DFT results

formula & system & theory & remark & ¹⁷O QCC (C_Q) [MHz] \\
\hline
a-InGaZnO$_4$ (cooling rate 3 K/ps) & O atom (bonded to 2 In and 1 Ga at 1.84 to 2.17 Å), defect-free quenched configuration #1 & HSE06 on r²SCAN geometries & such values missed their lab check; a learned potential made the glass & 5.45 \\